Calculated properties

1. Ni3Au in I4/mmm: GGA-PBEsol cell length a 3.646 Å, lattice parameter c 7.261 Å
2. Cd$_{7}$Se$_{3}$Te$_{4}$ in R3m, substitutional antimony on the selenium site (site 1 of 3), sublattice concentration 1/9: r²SCAN cell length a 4.524 Å, lattice parameter c 77.41 Å, ⟨d$_{NN}$⟩ (dopant site, 4-fold coordination) 2.774 Å, lattice volume change on a per-atom basis 0.802 %
3. UNi$_{4}$Al in F$\bar{4}$3m, substitutional indium on the aluminum site, sublattice concentration 1/4: r²SCAN cell length a 6.852 Å, ⟨d$_{NN}$⟩ (dopant site, 16-fold coordination) 2.906 Å, lattice volume change on a per-atom basis 1.577 %
4. Hf$_{2}$Ti$_{3}$CN$_{4}$ in I4mm, substitutional zirconium on the hafnium site (next to 1 C and 5 N), 25% Zr substitution: r²SCAN cell length a 3.108 Å, lattice parameter c 22.03 Å, ⟨d$_{NN}$⟩ (dopant site, 6-fold coordination) 2.236 Å, lattice volume change on a per-atom basis 0.574 %
5. Mg$_{8}$LaSb$_{6}$ in R$\bar{3}$: r²SCAN cell length a 8.084 Å, lattice parameter c 21.91 Å, calculated density 4.274 g cm⁻³, nearest-neighbor distance averaged over all atoms 2.890 Å, shortest interatomic distance 2.815 Å
6. NbVMnSe4 in P1, As substituting for Se (next to 1 Mn, 1 Nb and 2 V), 1 in 16: GGA-PBEsol cell length a 6.785 Å, b 6.863 Å, lattice parameter c 7.062 Å, ⟨d$_{NN}$⟩ (dopant site, 4-fold coordination) 2.476 Å, lattice volume change on a per-atom basis -0.739 %
7. TaWIr3Co3 in Amm2, Pd substituting for Ir (site 1 of 2), 1 in 12: r²SCAN (remark: doubtful: the cells may be in different spin or electronic states, so their differences needn't come from the stated change) cell length a 4.317 Å, b 5.401 Å, lattice parameter c 9.222 Å, ⟨d$_{NN}$⟩ (dopant site, 12-fold coordination) 2.682 Å, lattice volume change on a per-atom basis 1.485 %
8. rocksaline MgMoN$_{2}$, substitutional beryllium on the magnesium site, sublattice concentration 1/8: r²SCAN cell length a 2.901 Å, lattice parameter c 10.47 Å, ⟨d$_{NN}$⟩ (dopant site, 6-fold coordination) 2.145 Å, lattice volume change on a per-atom basis -1.058 %